Simulation summary

crystal	symmetry	case	theory	remark	surface energy [J/m²]
trigonal Li6NCl3	P-3m1	(11-20) facet, 3.6-Å-thick slab	DFT-LDA	doubtful: it includes the strain energy of another functional's geometry	0.44